{"formula": "antiperovskite Co3AlC", "xc": "DFT-PBEsol", "density [g/cm3]": 7.123, "mean NN distance [Å]": 1.999, "cell length a [Å]": 3.692, "⟨d⟩ from the Co site to its 2 NNs [Å]": 1.846}
{"formula": "LiBSe2", "sg": "P3m1, #156", "xc": "DFT (LDA)", "density [g/cm3]": 4.242, "mean NN distance [Å]": 2.080, "cell length a [Å]": 3.505, "lattice parameter c [Å]": 6.462, "Se-site bond distance averaged over the first neighbor shell [Å]": 2.132}
{"formula": "Ga4N3P", "sg": "Imm2, #44", "xc": "PBE+D3(BJ)", "density [g/cm3]": 5.364, "mean NN distance [Å]": 1.969, "cell length a [Å]": 3.482, "lattice constant b [Å]": 10.23, "lattice parameter c [Å]": 6.118, "Ga-site bond distance averaged over the first neighbor shell [Å]": 1.987}
{"formula": "ordered Mg0.5Cd0.5", "sg": "Fd-3m, #227", "xc": "DFT-PBEsol", "density [g/cm3]": 5.452, "mean NN distance [Å]": 3.002, "cell length a [Å]": 6.932, "⟨d⟩ from the Mg site to its 8 NNs [Å]": 3.002}